First-principles data

| Formula | Symmetry | Theory | Extinction coefficient k of the film at 365 nm | Film RI at 365 nm |
|---|---|---|---|---|
| BaAuSi | P2$_{1}$3, no. 198 | r2SCAN, with independent particles | 2.67 | 2.04 |